First-principles data

Formula & Space group & Case & Method & Remark & Surface energy [J/m2] \\
\hline
CsNiI3 & P63/mmc & (10-10) surface, 20.5 Å film & HSE06 & not the ground state & 0.07 \\
Y$_{3}$NbRu$_{4}$ (110) & P4/mmm, No. 123 & 6.9 Å thick film & HSE06 & doubtful: it includes the strain energy of another functional's geometry & 1.93 \\
Mn$_{2}$Ga$_{2}$Ge (10-10) & P-3m1, No. 164 & 7.1 Å thick film & r²SCAN & doubtful & 1.15 \\
Ti$_{2}$TaMn$_{3}$ (110) & P4/mmm, No. 123 & 8.4 Å thick film & SevenNet-0 (machine-learned potential) & - & 2.49 \\
Ta$_{2}$Co$_{3}$Si (10-10) & P6$_{3}$/mmc, No. 194 & 8.3 Å thick film & HSE06 & doubtful: it includes the strain energy of another functional's geometry & 3.25 \\
HfTa$_{4}$C$_{5}$ (001) & I4/m, No. 87 & 8.9 Å thick film & HSE06 & doubtful: it includes the strain energy of another functional's geometry & 1.71 \\
Zr$_{6}$NbRh$_{5}$ (001) & Immm, No. 71 & 6.9 Å thick film & r²SCAN & - & 1.68 \\
PtSnS (100) & Pca2$_{1}$, No. 29 & 15.3 Å thick film & MS0 & doubtful: it includes the strain energy of another functional's geometry & 1.15 \\
Ba$_{2}$AuO$_{2}$I (11-20) & R-3m, No. 166 & 4.3 Å thick film & PBEsol & - & 0.40 \\
orthorhombic CoSe$_{2}$ (010) & - & 8.6 Å thick film & LDA & doubtful: it includes the strain energy of another functional's geometry & 0.79 \\
BaPtGa & P213 & (001) surface, 3.4 Å film & PET-OMat-S (machine-learned potential) & - & 0.67 \\
ordered Zr$_{0.4}$Ti$_{0.6}$C (010) & Immm, No. 71 & 8.9 Å thick film & SOGGA & doubtful: it includes the strain energy of another functional's geometry & 1.82 \\
MgPtPd4 & Cmmm & (010) surface, 11.6 Å film & HSE06 & doubtful: it includes the strain energy of another functional's geometry & 1.46 \\
La8Ir3 & R-3 & (0001) surface, 8.1 Å film & BLYP & doubtful: it includes the strain energy of another functional's geometry & 0.68 \\
LiMgBN$_{2}$ (100) & I-4m2, No. 119 & 11.3 Å thick film & SevenNet-0 (machine-learned potential) & - & 0.61 \\
L12 VPd$_{3}$ (111) & - & 8.9 Å thick film & BEEF-vdW & doubtful: it includes the strain energy of another functional's geometry & 1.52 \\
Ag$_{2}$PbBr$_{4}$ (110) & C2/m, No. 12 & 12.7 Å thick film & WC & doubtful: it includes the strain energy of another functional's geometry & 0.09 \\
Ba$_{2}$NiO$_{4}$ (001) & I4/mmm, No. 139 & 12.9 Å thick film & PBEsol & - & 0.29 \\
Au3Ag & I4/mmm & (100) surface, 6.1 Å film & WC & doubtful: it includes the strain energy of another functional's geometry & 1.18 \\
orthorhombic perovskite NaCoF$_{3}$ (100) & - & 11.2 Å thick film & PBEsol & not the ground state & 0.52 \\
MgTiZn & P4/nmm & (001) surface, 10.3 Å film & PBEsol & - & 0.75 \\
ScCr$_{6}$Ge$_{6}$ (10-11) & P6/mmm, No. 191 & 11.5 Å thick film & r²SCAN & doubtful: the cells may be in different spin or electronic states, so their differences needn't come from the stated change & 1.84 \\
Pt$_{3}$Pd$_{2}$ (110) & I4/mmm, No. 139 & 3.9 Å thick film & PBEsol & - & 2.16 \\
Mg2CuAl & P63/mmc & (11-20) surface, 10.9 Å film & EAM (force field) & - & 0.75 \\